We ran optB86b-vdW on Cs2LiMgAsSe in C2/m and found that its density is 4.20 g/cm³ and its energy relative to the most stable decomposition products is 42 meV/atom.